DFT results

Formula  Space group  Case  Method  Result
InMg2N  -  (11-20) film, ca. 8 Å thick, in the ordered crystal's own setting  DFT-PBEsol  length of lattice vector a 5.559 Å; b-axis lattice constant 15.11 Å; ⟨d_NN⟩ 2.292 Å; thickness t measured between outermost atomic centres 6.269 Å
Ag3Pt  #166  -  DFT-r2SCAN  length of lattice vector a 2.831 Å; c lattice constant 28.59 Å; ρ 13.02 g cm⁻³; ⟨d_NN⟩ 2.831 Å; minimum distance between any two atoms 2.831 Å